Computed values

Calculations on orthorhombic Ta₂Ti₃ZrGe₄ [Amm2] with MS2 (remark: doubtful: it includes the strain energy of another functional's geometry) yield a Ti₂TaGe₂–Zr₂TaGe₂ mixing energy (P4/mbm endmembers as reference) of 17.75 meV per atom.